First-principles data

Q: What does PBE+D3(BJ) give for ordered Hf0.5Zr0.5Br3Cl (P1, #1)?
A: The ΔE_mix vs. P2 HfZrCl8 and P2 HfZrBr8 is 1.251 meV atom⁻¹.

Q: What does optB88-vdW give for ordered Hf0.5Zr0.5Br1.5Cl2.5 (P1, #1)?
A: The ΔE_mix vs. P2 HfZrCl8 and P2 HfZrBr8 is 3.062 meV atom⁻¹.

Q: What does LDA give for ordered Hf0.5Zr0.5Br3.5Cl0.5 (P1, #1) (remark: doubtful: it includes the strain energy of another functional's geometry)?
A: The ΔE_mix vs. P2 HfZrCl8 and P2 HfZrBr8 is 0.542 meV atom⁻¹.

Q: What does optB88-vdW give for HfZrBr4Cl4 (P2)?
A: The ΔE_mix vs. P2 HfZrCl8 and P2 HfZrBr8 is 0.238 meV atom⁻¹.

Task: estimate the PBE0 result for HfZrBr2Cl6 (P1) (remark: doubtful: it includes the strain energy of another functional's geometry).
Answer: ΔE_mix vs. P2 HfZrCl8 and P2 HfZrBr8 0.224 meV atom⁻¹